Simulation summary

r2SCAN+rVV10 gives Mo3Te2Se4 in Cm a V/N of 22.6 A^3/atom. r2SCAN+rVV10 gives Ti2TeO6 in C2 a V/N of 12.3 A^3/atom. DFT-r2SCAN predicts that LiMn2Te3 in P6322 has a V/N of 24.0 A^3/atom. DFT-r2SCAN predicts that Sr3Nb3Mo4Se14F3 in P-6 has a V/N of 23.1 A^3/atom.